Simulation summary

SiOCH, modeled as methylated amorphous SiO<sub>2</sub> with 2.8 Si-CH<sub>3</sub> and 1.4 OH per nm², tris(acetylacetonato)ruthenium adsorbed on a full inhibitor layer of acetic acid (bound by AcOH + OH* → C2H3O2* + H2O; 0.7 per nm²), 1.45 nm² periodic slab model / r2SCAN+rVV10 (remark: crowded by its periodic images; one patch of a glass that a learned potential made; the slab may have a lower form) / shortest oxygen–hydrogen distance, from the molecule to the surface 2.41 angstrom / h(Ru) of the precursor above the uppermost heavy atom of the unperturbed layer 1.4 angstrom / q<sub>Bader</sub> of the adsorbed molecule 0.01 e
β-silicon nitride, zinc substitutional on silicon, spin state with total moment 1 μB for defect charge +1 and 2 μB for defect charge 0 / DFT (r2SCAN) (remark: the spin is unsure; a lower electronic state was found; one charge would lose its carrier to a band; such values missed their lab check) / relaxation energy in charge state 0, from the equilibrium geometry of charge state +1 3.83 eV
polar-oriented Al<sub>0.25</sub>Ga<sub>0.75</sub>N with Si<sub>3</sub>N<sub>4</sub> overlayers, N atom (bonded to 2 Al at 1.90 to 1.91 Å and 2 Ga at 1.95 to 1.97 Å; 6.0 Å into the Al0.25Ga0.75N from the interface at the N face (000-1) of Al0.25Ga0.75N) in a stack / HSE06 ΔSCF (remark: atoms' shifts narrowly missed their lab check; one small model of the interface) / core-level shift (CLS) of N 1s from its mean binding energy at interior sites of the Al<sub>0.25</sub>Ga<sub>0.75</sub>N -0.09 eV
amorphous In-Ga-Zn oxide (In:Ga:Zn = 5:1:6), O atom (bonded to 3 In and 1 Zn; 2.67 Å from the defect) at an O vacancy holding one H (charge +1; as H on metal; the missing O was bonded to 1 In and 3 Zn; nearest metals Zn at 1.8 Å, In at 2.1 Å, Zn at 2.4 Å, Zn at 2.4 Å and In at 3.6 Å) / HSE06 on r2SCAN geometries (remark: such values missed their lab check; a learned potential made the glass; the sign means little, as η is near 1) / electric quadrupole coupling constant C_Q of the O-17 nucleus 1.45 MHz
magnesium oxide (MgO), erbium substitutional on magnesium / r2SCAN with HSE06 band edges + a polaron self-interaction correction (remark: such peaks were too low in GaN; this method missed its lab check on levels) / peak photon energy emitted if hole capture by the 0 charge state is radiative 4.98 eV
gaseous ZrF(NMe2), name: (dimethylamido)fluorozirconium / ωB97M-V//ωB97X-D3(BJ) (remark: not checked against measurements) / VDE (anion) 0.79 eV
CsCl-type AgY, relaxed using the r2SCAN functional / r2SCAN + spin-orbit coupling / specific Sharvin conductance, (001) plane 0.539 ×10¹⁵ S/m² / specific Sharvin conductance, (110) plane 0.594 ×10¹⁵ S/m² / specific Sharvin conductance, (111) plane 0.612 ×10¹⁵ S/m²
otherwise H-saturated 4H-SiC(000-1), reaction SiHCl(g) → SiHCl* (addition to dangling bonds; the Si atom bridges the two sites) at two neighbouring top atoms (bare C and bare C), 0.98 nm² simulation cell / r2SCAN+rVV10 (remark: not checked against measurements; one of the step's bonds has already formed) / reactant adsorption energy (negative if bound) -3.20 eV
decomposition of surface-bound CCHCH<sub>2</sub>CCCH<sub>2</sub>CH<sub>2</sub>CHO to surface-bound CCHCH<sub>2</sub>CCCH<sub>2</sub>CH<sub>2</sub>CO and hydrogen adatom on Ru(0001) / rev-vdW-DF2 (remark: not checked against measurements) / energy change of the surface reaction, each species adsorbed on its own -0.48 eV
a proton bound to O at the 180° domain wall on (100) in polar orthorhombic (Pca21) Hf0.5Zr0.5O2, with the tetragonal pattern reversed and the polar layers in register, cations ordered in planes that alternate along c, charge +1, defect at (0.25, 0.75, 0.25) of the non-polar parent's cell, 3-fold O site, one defect per 51 Å² of wall, wall moving with oxygen crossing the cation plane / PBEsol on r2SCAN+rVV10 geometries (remark: not checked against measurements) / domain-wall propagation barrier in the absence of the defect, at equal wall area 0.116 eV
an isolated pair of neutral Sr and Zr atoms, lowest electronic state found, classical scattering by the repulsive part of the potential, Zr striking Sr at rest, by laboratory energy / scalar-relativistic r2SCAN (remark: not checked against measurements) / nuclear stopping cross section per target atom at a projectile energy of 204 eV 512 eV Å² / nuclear stopping cross section per target atom at a projectile energy of 612 eV 954 eV Å² / nuclear stopping cross section per target atom at a projectile energy of 2041 eV 1670 eV Å² / nuclear stopping cross section per target atom at a projectile energy of 6123 eV 2600 eV Å²
C-adatom-covered β-Mo<sub>2</sub>N(001) (Mo/N-terminated), periodic surface cell of 1.08 square nanometres / optB88-vdW//rev-vdW-DF2 (remark: not checked against measurements; the surface itself rearranges) / adlayer formation energy per adsorbate at 6.5/nm², with gaseous CH<sub>4</sub> and H<sub>2</sub> as reference states 1.04 eV / adlayer formation energy per adsorbate at 7.4/nm², with gaseous CH<sub>4</sub> and H<sub>2</sub> as reference states 1.15 eV
surface-hydroxylated m-HfO<sub>2</sub>(001) (7.6 OH_br/nm²), N atom (in C6H18HfN3; bonded to 2 C and Hf, and to Hf of the surface) of the adsorbed product of the step O-H* + Hf(NMe2)4 → O-Hf(NMe2)3* + HNMe2, surface coverage 0.95 nm⁻² / r2SCAN ΔSCF on r2SCAN+rVV10 geometries (remark: its lab check passed, but had no case like this; the product may have lower forms) / binding energy E<sub>b</sub> of the nitrogen 1s level with respect to the vacuum level of the surface without adsorbates (calibrated to one measured line) 402.95 eV
SiCl<sub>4</sub> + Si<sub>2</sub>H<sub>6</sub> → SiH<sub>3</sub>SiCl<sub>3</sub> + SiH<sub>3</sub>Cl (silylation, gas phase) / ωB97X-D3(BJ) / length of the reacting Si–Cl bond in the first reactant 2.02 angstrom / Si–Cl Mayer bond order in the first reactant (reacting bond) 1.25 / Hirshfeld partial charge on the Si atom of the first reactant 0.34 e / length of the reacting Si–Si bond in the second reactant 2.33 angstrom / second-reactant Si–Si Mayer bond order for the bond that reacts 0.95 / net atomic charge of the reacting Si in reactant 2 by Hirshfeld partitioning 0.2 e
rhodium (Rh) (Fm-3m), Mo_Rh at the (111) intrinsic stacking fault / DFT (r2SCAN) / Bader charge on Mo at the site closest to the fault plane 1.07 e / nearest-neighbour distance of Mo at the site closest to the fault plane 2.658 angstrom / QTAIM charge of Mo at a site remote from the fault 1.08 e / shortest interatomic distance to Mo at a site far from the fault 2.669 angstrom / V<sub>rel</sub> (far from the fault) 1.5 Å^3
gaseous SbCl2(SH)⁻, doublet, anion of: dichloro(sulfanyl)antimony / ωB97X-D3(BJ) / maximum Hirshfeld spin population on a single Cl atom 0.05 / Hirshfeld spin population on the sulfanyl ligand 0.10